First-principles data

Crystal; Case; Theory; Remark; Adsorption energy relative to the isolated gas-phase atom (positive = exothermic) [eV]
one Pt adatom on H/Si(100)-(2×1) with H–Si–Si–H dimers; reactive adsorption included; rev-vdW-DF2; "the same calculation in r2SCAN+rVV10 missed its lab check; it reacts with the surface, and a lower structure may well be missing; the program warned about an electronic state"; 4.99